Simulation summary

- Si vacancy with N in place of C beside it near the interface of SiO2 on the polar faces of 4H-SiC, 3.2 Å deep in 4H-SiC, interface 1, Si-face (0001) 4H-SiC/SiO$_{2}$: HSE06 (remark: one site in one model; shallow levels aren't counted; the defect moves or rebonds away from this site; its rebonding leaves an atom further out short of a bond; a broken-symmetry spin state) q(E$_{F}$ = E$_{VBM}$), 4H-SiC 3 e, q(E$_{F}$ = E$_{C}$), 4H-SiC -3 e